Simulation summary

HfVSe3Te (space group No. 6), spins ferromagnetic | rev-vdW-DF2 | electronic DOS in a window of about ±0.4 eV centered on the Fermi energy 0.543 states/eV per atom | spin polarization around the Fermi energy 59.18 % | largest on-site spin moment 1.322 Bohr magnetons
Cu2GaFeO4 (space group No. 187), +1.5% shear strain between [1-100] and [0001] | DFT (PBEsol) | electronic DOS in a window of about ±0.4 eV centered on the Fermi energy 0.367 states/eV per atom | spin polarization around the Fermi energy -91.12 % | largest on-site spin moment 0.922 Bohr magnetons
V9Cr4 (space group No. 166) | DFT (PBEsol) | electronic DOS in a window of about ±0.4 eV centered on the Fermi energy 1.080 states/eV per atom
Ti4Mn2Rh4Au2Al3Ga (space group Fmm2) | DFT (r2SCAN) | electronic DOS in a window of about ±0.4 eV centered on the Fermi energy 0.372 states/eV per atom
CrCoFe6Pt2Ni6 (space group No. 8) | DFT (r2SCAN) | electronic DOS in a window of about ±0.4 eV centered on the Fermi energy 0.889 states/eV per atom | spin polarization around the Fermi energy -42.16 % | largest on-site spin moment 3.140 Bohr magnetons
Ti2Si2MoC5 (space group P3m1), P3m1 order with 12% unlike pairs | vdW-DF3-opt1 | electronic DOS in a window of about ±0.4 eV centered on the Fermi energy 0.329 states/eV per atom
TaRuP (space group Pnma), on the lattice of TaFeP | BEEF-vdW | electronic DOS in a window of about ±0.4 eV centered on the Fermi energy 0.286 states/eV per atom
SnMo2Se8 (space group P-3m1) | DFT-LDA | electronic DOS in a window of about ±0.4 eV centered on the Fermi energy 0.534 states/eV per atom
Cu3SbTe4 (space group No. 25), Amm2 order | v2-sregTM | electronic DOS in a window of about ±0.4 eV centered on the Fermi energy 0.467 states/eV per atom
ordered Ba0.5Ca0.5Si2 (space group No. 191) | DFT (PBEsol) | electronic DOS in a window of about ±0.4 eV centered on the Fermi energy 0.486 states/eV per atom
MnNi2Ga3 (space group No. 123) | DFT (r2SCAN) (remark: not the ground state) | electronic DOS in a window of about ±0.4 eV centered on the Fermi energy 0.447 states/eV per atom | Voigt–Reuss–Hill shear modulus 48.61 GPa | polycrystalline Young's modulus (Hill) 130.2 GPa | C11 166.7 GPa | C12 108.3 GPa | C13 126.2 GPa
Sc2Ge2Te7 (space group No. 12) | DFT (PBEsol) | electronic DOS in a window of about ±0.4 eV centered on the Fermi energy 0.446 states/eV per atom
Fe5Co6In (space group No. 71), -1.6% biaxial strain in the (001) plane | BEEF-vdW | electronic DOS in a window of about ±0.4 eV centered on the Fermi energy 0.786 states/eV per atom | spin polarization around the Fermi energy -60.16 % | largest on-site spin moment 2.756 Bohr magnetons
Ni2GaS3 (space group No. 8), Imm2 order | DFT (PBEsol) | electronic DOS in a window of about ±0.4 eV centered on the Fermi energy 0.798 states/eV per atom | ΔE relative to the Cc configuration 6.040 meV/atom
Ta4W3Ru (space group No. 12) | MS-B86bl | electronic DOS in a window of about ±0.4 eV centered on the Fermi energy 0.484 states/eV per atom
MgIn2SiSn2 (space group No. 72) | hybrid DFT (HSE06) | electronic DOS in a window of about ±0.4 eV centered on the Fermi energy 0.316 states/eV per atom